Q: What does r2SCAN+rVV10 give for Ta4Pd3Te16 [C2/m]?
A: The bulk modulus is 37 GPa.

Q: What does DFT (r2SCAN) give for BCCoY [P4/nmm]?
A: The Drude plasma frequency is 3.40 eV, the root-mean-square Fermi velocity is 3.12 ×10⁵ m/s, the resistivity–mean free path product (ρλ) is 15.3 ×10⁻¹⁶ Ω m², the minimum plasma frequency is 1.60 eV, the largest intraband plasma frequency is 4.01 eV and the figure of merit ρλ along the optimal transport axis is 11.2 ×10⁻¹⁶ Ω m².

Q: What does r2SCAN+rVV10 give for FeFr2S2 [Ibam]?
A: The Fe 3d electron count per atom (filled states) is 6.4, the barycentre of the filled part of the Fe 3d band referenced to the valence band edge E_v is -3.04 eV, the S 3p electron count per atom (filled states) is 5.2 and the barycentre of the filled part of the S 3p band referenced to the valence band edge E_v is -2.91 eV.

Q: What does r2SCAN shifted to the HSE06 gap give for Cl2F4K2Pd [I4/mmm]?
A: The refractive index for 589 nm light polarised normal to the c axis is 1.75 and the refractive index along the c axis at 589 nm is 2.18.